Simulation summary

Calculations on gaseous LaCl3(CO) (name: carbonyltrichlorolanthanum) with ωB97M-V without VV10//ωB97X-D3(BJ) yield a molecular dipole moment of 0.54 D.

Calculations on an B atom dissolved interstitially in amorphous W36Si14N50 (relaxed from the largest voids, mean over sites) with DFT-r2SCAN (remark: this method missed its lab check; a learned potential made the glass; the glass settled further at some sites; single hops understate the barrier to diffusion) yield a minimum single-hop barrier of 1.36 eV and an E_sol at the saddle point of the easiest hop, referenced to bulk B of 1.06 eV.

Calculations on nickel at the zirconium position (NiZr) in monoclinic ZrO2 (charge +2, spin 1, about C1 symmetry, nucleus: Ni with 6 O at 1.84 to 2.00 Å, part of the defect, 1.92 Å from the atom with the most spin) with DD-PBE0 on HSE06 geometries (remark: transition-metal guests' couplings missed their lab check; a lower, rearranged state exists; the orbital term is left out, and may be large) yield a dipolar hyperfine parameter T for ⁶¹Ni (A∥ = A_iso + 2T) of 0.89 MHz.

Calculations on O on N's site with added H near the interface of Si3N4 on the polar faces of GaN (6.0 Å into the GaN from interface 2, the N face, (000-1), of GaN against Si3N4) with DFT-HSE06 (remark: one site in one model) yield a total spin magnetization in charge state +1 of 1 μ_B and a Hirshfeld spin population of the most spin-polarized atom, Ga, charge state +1 of 0.30 μ_B.

With DFT-r2SCAN, we obtain for Y migration along the fcc Ir Σ11 (113)[1-10] symmetric tilt GB (remark: this method missed its lab check) an energy difference between substitutional Y and the most stable state of Y there of 0.56 eV and an excess energy of the Y_Ir–V_Ir defect complex over the most favorable Y state there of 0.00 eV.

Calculations on the hafnium-vacancy pair (HfAl–VO) in sapphire (Al2O3) (charge -2, spin 1/2, about C1 symmetry, nucleus: O with 4 Al at 1.88 to 1.93 Å, 3.38 Å from the atom with the most spin) with r2SCAN on HSE06 geometries yield a local spin population from Voronoi analysis of 0.029 electrons.

Calculations on the reaction O(surface) + 2 HF(g) → 2 F(surface) + H2O(g) on initially bare rutile GeO2(110), after replacing 8.4 O per nm² by 2 F each (1.07 nm² cell) with HSE06//r2SCAN+rVV10 (remark: not checked against measurements; sensitive to the slab's thickness) yield a mean energy of reaction for building up this coverage from zero of -0.80 eV and a mean differential reaction energy over the coverage step from 5.6 per nm² to this coverage of -0.48 eV.

Calculations on polar orthorhombic (space group No. 29) ZrO2 co-substituted with Al (6.25% of cation sites) and Si (3.12% of cation sites) plus compensating O-site vacancies (1.56% of O sites) (stress-free, one quasi-random Zr29Al2SiO63 cell, uniform polarization reversal with oxygen crossing the cation planes, through Pbcm) with DFT (LDA) (remark: not checked against measurements; the polar phase is strongly distorted) yield a switching barrier Eb of 141.8 meV per formula unit, an energy difference between the reversed and initial states at fixed dopant positions of 22.5 meV per formula unit and a Psp (half the switching charge along c) of 82.2 μC/cm².

Calculations on the band of the Hf-O stretch of O bonded to Hf and three La (mixed with the skeletal bend at La bonded to eight O; one mode per cell) at the reacting site after the step O-HfCl3* + H2O → O-HfCl2(OH)* + HCl (earlier: HfCl4 binds at O-H and loses Cl as HCl) on hydroxylated (0001) surface of hexagonal La2O3 with 10.0 OH groups per square nanometer (1.2 nm² cell) with r2SCAN+rVV10 (remark: one of several forms of this termination; the product may have lower forms) yield an average length of the bonds undergoing the stretching vibration of 1.962 Å, a Cartesian interatomic force constant along the bond of 15.2 eV/Å² and a relative weight of the specified vibration in the band of 37 %.

Calculations on an ordered monolayer of the alcohol C18H38O (R-OH → RO* + ½ H2, R = octadecyl) on clean Al(111) single-crystal surface (4.84 molecules per nm², 1 per cell) with r2SCAN+rVV10 on rev-vdW-DF2 geometries (remark: this kind of calculation missed its lab check; such changes were mostly too negative; a thicker slab binds a little more weakly) yield a ΔΦ of -1.77 eV.

With HSE06 on r2SCAN geometries, we obtain for an O atom (bonded to 3 In at 2.09 to 2.23 Å) in amorphous indium gallium oxide with an atomic In:Ga ratio of 3:1 (defect-free, quenched sample 5) (remark: such values missed their lab check; a learned potential made the glass) a ¹⁷O QCC (C_Q) of 1.91 MHz.

Calculations on the carbon-silicon pair (CGe–SiGe) in Ge (at the measured lattice, charge 0, C3v symmetry, local vibrational mode: the 3rd highest of 4, 2-fold degenerate) with DFT-PBEsol yield a harmonic vibrational frequency (64-site supercell, single k-point) of 350 cm⁻¹.

With HSE06-D3(BJ)//r2SCAN+rVV10 with a ωB97M-V cluster correction, we obtain for the reaction O-Zr(NEtMe)3* + H2O + H2O → O-Zr(NEtMe)2(OH)* + HNEtMe + H2O (co-reactant's ligand exchange; following O-H* + Zr(NEtMe)4 → O-Zr(NEtMe)3* + HNEtMe; the grafted Zr is bonded to one O and one OH of the surface) on OH-terminated α-cristobalite SiO2(101) with 4.9 OH nm⁻² as single silanols (1.63 nm² cell) (remark: r2SCAN+rVV10 missed its lab check on barriers; a barrierless path may exist; other bonds change too) an activation energy from the adsorbed state of 0.45 eV, a saddle-point energy relative to the reactant asymptote of -0.78 eV, a ΔE‡_rev (adsorbed products → TS) of 1.31 eV and an overall kinetic barrier (largest E_later − E_earlier over all pairs of states, counting desorption) of 0.45 eV.

Calculations on gaseous ZnCl(OPh) (name: chloro(phenoxo)zinc) with binary-encounter-Bethe (BEB) theory on G0W0 levels//ωB97X-D3(BJ) (remark: not checked against measurements) yield an electron-impact ionisation rate coefficient for Maxwellian electrons at kT = 2 eV of 6.8e-16 m³/s, an electron-impact ionisation rate coefficient for Maxwellian electrons at kT = 3 eV of 4.9e-15 m³/s, an electron-impact ionisation rate coefficient for Maxwellian electrons at kT = 5 eV of 2.9e-14 m³/s and an electron-impact ionisation rate coefficient for Maxwellian electrons at kT = 10 eV of 1.5e-13 m³/s.

With rev-vdW-DF2, we obtain for the transition state for inward diffusion of F at TiSi(210) with mixed Si/Ti termination (axes b < c < a, the most weakly bound atom of an adsorbed layer of 10.3 F atoms/nm² (10 per cell), with the others left on the surface, between its most stable site on the surface and that up to 2.15 Å deep) a ν⊥(F) (lower of two modes perpendicular to the path, fixed host) of 328 cm⁻¹ and a F vibrational frequency (higher of two transverse modes, frozen lattice) of 346 cm⁻¹.

With DFT-r2SCAN, we obtain for Na substituting for Zn at a c-type threading screw dislocation (TSD) in hexagonal ZnO (P63mc, #186) (Burgers vector [0001], line along [0001], lowest core structure found, one defect per 10.4 Å of line) a nearest-neighbor distance of Na at the dislocation core, charge state -1 of 2.37 Å, a Löwdin atomic charge of Na at the dislocation core (defect charge state -1) of 0.69 e, a lowest-energy site to core center distance (q = -1) of 1.9 Å and a Voronoi excess volume, before segregation, of its most favourable core site at charge -1 of 7.7 %.

With DFT-r2SCAN, we obtain for InAs (F-43m) (in compression along [110], other stresses relaxed) (remark: past the first instability in r2SCAN) a relative volume change at 14% compressive strain of -7.3 %, a relative volume change at 16% compressive strain of -8.4 %, a relative volume change at 18% compressive strain of -8.9 %, a relative volume change at 19% compressive strain of -8.8 % and a relative volume change at 20% compressive strain of -8.2 %.

Calculations on γ-InSe (R3m) with Br on 2% of the Se sites (3.4×10²⁰ cm⁻³) (bulk layered crystal, periodic array of neutral dopants, site beside 3 In (in its layer's upper half, along z), at the undoped r2SCAN+rVV10 lattice, site symmetry 3m, no spin-orbit coupling) with LAK on r2SCAN+rVV10 geometries (remark: the same calculation in HSE06 missed its lab check; another form is close in energy, and other methods may prefer it; the sampled k-points may miss some valleys) yield a shift of the absorption edge to higher energy in the dopant-free host with the same number of extra electrons in jellium of 0.695 eV, a m*e,opt of the undoped host at matched carrier density with jellium compensation of 0.321 m₀ and an unscreened plasma frequency of the undoped host with the same number of electrons in a jellium background of 1.21 eV.

Calculations on the reactant complex of the gas-phase oxidative addition Rh(EtCp)(CO) + HI → RhH(EtCp)I(CO) (singlet) with ωB97X-D3(BJ) yield a ΔS(298 K, 1 bar) relative to separated reactants of -144.0 J/(mol K) and a Hirshfeld fragment charge (first reactant) of -0.16 e.

With DD-PBE0 on HSE06 geometries, we obtain for interstitial Rh in wurtzite GaN (P63mc) (charge +1, spin 1, about C3v symmetry, nucleus: N with 4 Ga at 1.92 to 2.13 Å and 1 Rh at 2.22 Å, 2.22 Å from the atom with the most spin, mean of 3 alike) an a_iso(¹⁴N) of 12.7 MHz, a ¹⁴N dipolar HFCC A_dip (A∥ = A_iso + 2A_dip) of 1.79 MHz, a CQ(¹⁴N) of 1.07 MHz and a local spin population from Voronoi analysis of 0.061 electrons.

Calculations on As on Ga's site with added H near the interface of Al2O3 on cation-terminated In0.5Ga0.5As(001) (0.6 Å into the In0.5Ga0.5As from interface 1, the upper cation-terminated (001) face of In0.5Ga0.5As against Al2O3) with DFT-HSE06 (remark: one site in one model; the passivant doesn't stay bonded at the defect; not checked against measurements) yield an energy gain on capture of a free H atom (positive if bound) without change of the charge state +2 of 1.65 eV and an energy gain on capture of a free H atom (positive if bound) without change of the charge state 0 of 2.00 eV.

With r2SCAN+rVV10 with HSE06 band edges, we obtain for copper at the hafnium position (CuHf) in CdI2-type HfS2 (with the pure elements as reservoirs) (remark: not checked against measurements) a defect formation energy at mid-gap of 6.47 eV and an energetically most favorable charge state, Fermi level halfway between VBM and CBM of -1 e.

With PBEsol ΔSCF on r2SCAN+rVV10 geometries, we obtain for a Cl atom (bonded to Si; accepting an H bond from O; one of 2 alike) of intact adsorbed SiCl4 on AlN(0001), with OH on three in four of the top Al atoms and H2O on the rest (coverage 1.00 per nm²) (remark: not checked against measurements; the slab has an unscreened polarization field; the surface is metastable, as it has a lower form; partly dissociated, with a bond stretched by over 18%; a bond of the surface opens) a Cl 2p3/2 BE shift (reference: Cl attached to Si in SiCl4 vapor) of -2.50 eV.

Calculations on a tetragonal P4mm PbTiO3(001) ferroelectric capacitor with Rh(001) electrodes under short-circuit boundary conditions (16 cation planes thick, ending in TiO2 below and PbO above, fcc Rh strained to fit the film, abrupt single-domain model, polarized toward the top interface) with PBEsol on r2SCAN+rVV10 geometries (remark: not checked against measurements) yield an internal electric field along the film normal (positive along the polarization) of 0.1 MV/cm.